DFT results

Crystal, Space group, Case, Functional, Remark, Result
ordered W0.8Mo0.2Cr, P4/mmm, -, r2SCAN, -, average W Bader charge -0.25 e; average Mo Bader charge -0.13 e; average Cr Bader charge 0.23 e
InPd5Se2, I4/mmm, -, r2SCAN+rVV10, -, electric field gradient Vzz at In 0.37 ×10²¹ V/m²; ηQ(In) 0.00; abs(CQ) for In 6.92 MHz; max. NQR freq. (In) 1.15 MHz; electric field gradient Vzz at Se -9.36 ×10²¹ V/m²; ηQ(Se) 0.00
Zr2MnTl2Te6, C2/m, -, r2SCAN+rVV10, -, net spin moment 0.00 μ_B/atom
GaCu2Pt5Y2, P4/mbm, -, r2SCAN, -, Y-4d N(EF) per eV per Y atom 0.28; Pt-5d N(EF) per eV per Pt atom 0.15; Cu-3d N(EF) per eV per Cu atom 0.084; Ga-4s N(EF) per eV per Ga atom 0.048; Ga-4p N(EF) per eV per Ga atom 0.28
Ru4NiSc5, P4/mmm, 99Ru Mössbauer parameters, r2SCAN, -, site-averaged isomer shift δIS (rel. to Ru metal) -0.11 mm/s
Pt5InAs, P4/mmm, -, r2SCAN, "metallic, and in good metals electrons carry most of the heat", "κe at room temperature (Wiedemann–Franz, PBEsol+SOC) 44 W/mK; K/μ 3.19; longitudinal wave velocity 4.21 km/s; transverse acoustic velocity 1.98 km/s; mean sound velocity vm 2.23 km/s; θ_Debye 261 K; κph,min 0.70 W/mK"
AcTcPO, P4/nmm, -, r2SCAN, -, magnetic moment at the Tc site 0.26 μ_B
NiCr3B2, Fmm2, -, r2SCAN, -, average Cr Bader charge 0.67 e; average Ni Bader charge -0.26 e; average B Bader charge -0.87 e
BaSeCl, Immm, -, r2SCAN + spin-orbit coupling, -, energy separation of the spin-split valence bands 0.00 meV; spin-splitting parameter α of the valence band 0.00 eV Å; SOC-induced conduction-band spin splitting 0.00 meV; linear spin-splitting coefficient of the conduction band 0.00 eV Å
RhFe2Ta, P4/mmm, -, r2SCAN, -, ωp 4.41 eV; rms Fermi velocity ⟨v_F²⟩^(1/2) 4.21 ×10⁵ m/s; ρ0 × λ 12.4 ×10⁻¹⁶ Ω m²; min. plasma freq. 4.37 eV; maximum plasma energy ħω_p 4.49 eV; ρ0λ along the best axis 11.1 ×10⁻¹⁶ Ω m²
C7H7BrN2O, P-1, -, r2SCAN+rVV10, -, elastic stiffness constant C45 0.9 GPa; elastic stiffness constant C46 3.8 GPa; elastic stiffness constant C56 -0.4 GPa
GaIn2Mg6, P-62m, -, r2SCAN, -, In-5s N(EF) per eV per In atom 0.067; In-5p N(EF) per eV per In atom 0.49; Ga-4s N(EF) per eV per Ga atom 0.077; Ga-4p N(EF) per eV per Ga atom 0.38
Ag4SrGe2, Cmmm, -, r2SCAN, -, average Sr Bader charge 1.41 e; average Ag Bader charge -0.15 e; average Ge Bader charge -0.40 e
Cr2In3Br9, P3m1, -, r2SCAN+U+rVV10, -, average volume of indium atoms by Bader partitioning 31.3 Å3; average volume of chromium atoms by Bader partitioning 9.9 Å3; average volume of bromine atoms by Bader partitioning 32.8 Å3
Ta3Se4S2, P3m1, -, r2SCAN+rVV10, -, "resistivity × MFP, worst axis 110 ×10⁻¹⁶ Ω m²; spin polarization of the current 16 %"
SrSbAs, Cmm2, -, r2SCAN+rVV10, -, ε2 at 3 eV excluding the intraband (Drude) term 6.6; ε2 at 5 eV excluding the intraband (Drude) term 8.0